- KYMgCl6 in #163: r²SCAN+rVV10 Vzz at the Mg nucleus -0.089 ×10²¹ V/m², electric field gradient asymmetry η at the magnesium nucleus 0.00, magnitude of e²qQ/h at the Mg site 0.426 MHz, highest nuclear quadrupole resonance frequency of magnesium 0.128 MHz, Vzz at the Cl nucleus -4.32 ×10²¹ V/m², electric field gradient asymmetry η at the chlorine nucleus 0.41
- Li2AuSn in #216: r2SCAN bulk modulus K 65 GPa
- SrAgF6 in #2: r²SCAN+SOC magnetic anisotropy constant K 0.27 MJ/m³, magnetic anisotropy energy (MAE) 0.17 meV per magnetic atom
- C8H10CdClN5O2S2 in P21: HSE06 calculated minimum direct band gap 3.27 eV, calculated band gap with SOC 3.27 eV
- Np5PS4 in #87: r2SCAN dNN(Np–P) 2.83 Å, dNN(Np–S) 2.84 Å
- ScPt2Zn2Ga2 in #166: r2SCAN elastic stiffness constant C11 200 GPa, elastic stiffness constant C12 128 GPa, elastic stiffness constant C13 84.8 GPa, elastic stiffness constant C33 214 GPa, elastic stiffness constant C44 23.3 GPa, elastic stiffness constant C14 -14.8 GPa
- NbPdAu in #62: r2SCAN real dielectric function ε1(633 nm) -3.3, imaginary relative permittivity (2nk) at 633 nm 24
- h-MgO: r²SCAN shifted to the HSE06 gap static index of refraction (electronic only) 1.64, optical permittivity ε_opt 2.69, refractive index at a wavelength of 589 nm 1.66, static electronic birefringence 0.016, birefringence Δn at 589 nm 0.016, Abbe's number 50 [expt.: MgO (Fm-3m): refractive index 1.71 (infrared, 1-5 um), electronic permittivity 2.95 (square of refractive index)]